Compound & Symmetry & Method & Volume [Å³ per atom] \\
\hline
TaRhGe & Pnma & PBE & 15.6 \\